Computed values

Au2GeHgTe4 (I-42m) | OFR2 | electronic density of states near the Fermi level (within about 0.2 eV) 0.136 states/eV per atom
CuHf2Sb3 (P-4m2) | GGA-PBEsol (remark: without LO-TO splitting) | highest optical phonon frequency at Γ 176 cm-1
CuLaLu2 (P4mm) | r²SCAN | electronic density of states near the Fermi level (within about 0.2 eV) 1.386 states/eV per atom | Fermi-surface average of vF 2.455 10⁵ m/s
NbWSbP (Imm2) | PET-OMat-S (machine-learned potential) | GH 61.50 GPa | aggregate Young's modulus Y (VRH) 163.6 GPa | Poisson's ratio νH in the Hill approximation 0.330 | polycrystalline longitudinal elastic wave velocity vl 4.963 km s⁻¹ | transverse wave speed cT in a polycrystalline solid 2.501 km s⁻¹ | θD from elastic constants 317.8 K
AgCu5 (P4/mmm), at 20 GPa | HISS | volume per atom 11.5 Å³/atom
AlNaSe3SnTe (P1) | r²SCAN | average electron effective mass 0.75 mₑ
AuInPd2 (P4mm) | HSE | calculated VBM–CBM gap 0.00 eV
NbSi (Pnma) | MACE-MPA-0 (machine-learned potential) | volume per atom 15.3 Å³/atom
Al2AsSb (P3m1), under biaxial strain of -3.6% in the (10-10) plane | GGA-PBEsol | strain energy 26.87 meV atom⁻¹ | average in-plane stress (tensile positive) -4.606 GPa
AgInSnS4 (I-4) | PET-OMat-S (machine-learned potential) | volume per atom 26.4 Å³/atom
Au4Ni (I4/m) | rSCAN | calculated VBM–CBM gap 0.00 eV
Au3LiY4 (P4/mmm), under biaxial strain of +1.2% in the (001) plane | r²SCAN | volume per atom 24.1 Å³/atom